First-principles data

r2SCAN+rVV10 with independent particles and HSE06's gap gives LaSi2P6 (Cmc21) an electronic permittivity by independent particles of 10.90, a spread of the onset of absorption between polarisations of 0.45 eV, a limiting solar efficiency of a film 500 nm thick of 27.0 % and an absorption coefficient at 589 nm of 4.05 per μm.

Measurements on GeTe (R3m) find an electronic permittivity of 36 (295 K). r2SCAN+rVV10 with independent particles and HSE06's gap predicts that orthorhombic GeTe (Cmc21) has an electronic permittivity by independent particles of 18.48, a spread of the onset of absorption between polarisations of 0.04 eV, a limiting solar efficiency of a film 30 nm thick of 13.1 % and an absorption coefficient at 589 nm of 38.90 per μm.

r2SCAN+rVV10 with independent particles and HSE06's gap gives defect chalcopyrite Ga2ZnSe4 (gap: HSE06, wavelength: 2000, thickness: 500) an electronic permittivity by independent particles of 6.73.

r2SCAN+rVV10 with independent particles and HSE06's gap predicts that rhombohedral MgAl2S4 (magnesium aluminum sulfide) (R-3m) has an electronic permittivity by independent particles of 4.73, a Abbe number of 23.5, a spread of the onset of absorption between polarisations of 0.29 eV, a limiting solar efficiency of a film 500 nm thick of 0.8 % and an absorption coefficient at 589 nm of 0.00 per μm.

r2SCAN+rVV10 with independent particles and HSE06's gap predicts that monoclinic TlI3 (thallium iodide) (C2/m) (gap: HSE06, wavelength: 589, thickness: 500) has an electronic permittivity by independent particles of 9.88.

r2SCAN+rVV10 with independent particles and HSE06's gap gives monoclinic BaS2 (barium sulfide) (C2/c) an electronic permittivity by independent particles of 4.71, a spread of the onset of absorption between polarisations of 0.21 eV, a limiting solar efficiency of a film 500 nm thick of 4.9 % and an absorption coefficient at 589 nm of 0.00 per μm.

r2SCAN+rVV10 with independent particles and HSE06's gap gives hexagonal K5CuSb2 (potassium copper antimonide) (P63/mmc) an electronic permittivity by independent particles of 6.02, a spread of the onset of absorption between polarisations of 0.08 eV and an absorption coefficient at 589 nm of 6.13 per μm.

r2SCAN+rVV10 with independent particles and HSE06's gap predicts that rhombohedral InGaS2 (indium gallium sulfide) (R3m) has an electronic permittivity by independent particles of 6.42, a spread of the onset of absorption between polarisations of 1.12 eV, a limiting solar efficiency of a film 500 nm thick of 20.1 % and an absorption coefficient at 589 nm of 1.35 per μm.